Calculated properties

- ScBi₂GaO₆ (space group R-3), on the lattice of ScBi2AlO6: GGA-PBEsol static dielectric constant κ 55.3
- CdSnSe₂Te (space group R3m): vdW-DF-cx calculated energy band gap 0.00 eV
- LaTiAl₂O₆ (space group R32), on the lattice of LaYAl2O6: r²SCAN magnetic moment 0.10 μ_B/atom
- low kalsilite (KAlSiO₄), +1% biaxial strain in the (0001) plane: GGA-PBEsol perpendicular strain ε_⊥ along the (0001) normal -0.303 %
- CaMgGe2Si2 (space group R3m), -4.5% uniaxial strain along [1-100], other dimensions held: r²SCAN calculated energy band gap 0.00 eV
- ZrSiC₂ (space group P3m1): PET-OMat-S (machine-learned potential) elastic stiffness coefficient c44 14.61 GPa, Voigt-Reuss-Hill Poisson ratio ν_VRH 0.361
- GaTaC₂ (space group P3m1): PET-OMAD-S (machine-learned potential) volume 13.4 Å^3/atom
- Pb₂SnTiO₆ (space group Fm-3m): r²SCAN (remark: doubtful: it includes the strain energy of another functional's geometry) energy difference ΔE with respect to the P4mm phase 23.13 meV per atom
- chalcopyrite CGSe (space group I-42d), +1.5% biaxial strain in the (001) plane, other dimensions held: GGA-PBE energy relative to the unstrained structure 4.000 meV per atom, mean in-plane stress σ_∥ (positive = tensile) 1.836 GPa
- CuGaBS4 (space group I-4): WC calculated energy band gap 0.00 eV
- Pb₄C₃Ge (space group P-4m2), -3% biaxial strain in the (001) plane: GGA-PBEsol (remark: doubtful) D(E) averaged from about 0.2 eV below to about 0.2 eV above E_F 0.268 states/eV per atom, energy relative to the unstrained structure 10.09 meV per atom
- TaMoSe₄ (space group P2/m), at 1.5 GPa: LDA (VWN) calculated energy band gap 0.00 eV